Calculated properties

When Hf4CN2 (space group Cmme) (-1.6% (001) biaxial strain) is calculated with PBEsol, the volume is 13.0 Å³ per atom.